Simulation summary

2H-LiNbS2 [P63/mmc], (11-20) surface, 8.4 Å film / PBE / ionization energy: 4.14 eV